DFT results

At the DD-r2SCAN level, a Hf–Si defect pair (Hf_Al–Si_Al) in wurtzite AlN (global-minimum configuration found for each charge state) (remark: not checked against measurements) shows a min eig(P_ij), elastic dipole tensor, q = -1, E_F − E_VBM = 0 (positive for expansion) of 8.2 eV, a middle of the three eigenvalues of the elastic dipole P, charge state q = -1, Fermi level pinned at the VBM, P > 0 for expansion of 19.6 eV and a largest principal value of the elastic dipole tensor in charge state -1 with the Fermi level at the VBM (positive for lattice expansion) of 23.6 eV.